When the oxygen–oxygen complex (O(i)–O(i)) in C-type Y2O3 (charge state -1, total spin 1/2, approximate point group C1) is calculated with HSE06 hybrid DFT (remark: this charge is never the stable one), the integrated spin density summed over all O sites is 1.00 electrons and the integrated spin density summed over all Y sites is 0.00 electrons. When palladium incorporated on the titanium sublattice in rutile TiO2 in P4_2/mnm (charge -2, S = 1, approximately D2h symmetry) is calculated with HSE06 hybrid DFT, the integrated spin density summed over all O sites is 0.46 electrons, the integrated spin density summed over all Pd sites is 1.35 electrons and the integrated spin density summed over all Ti sites is 0.19 electrons.